First-principles data

crystal; space group; theory; result
CuSbOS; Pbcm, no. 57; r2SCAN; ΔHf -0.7 eV atom⁻¹
L12 Ag3Mg; -; r2SCAN; density of states at the Fermi energy 0.28 per eV per atom